- orthorhombic BaCaPd [Pnma]: r2SCAN volume 32.3 Å^3/atom
- tetragonal La2CeO4Se [P4/mmm]: r2SCAN volume 17.8 Å^3/atom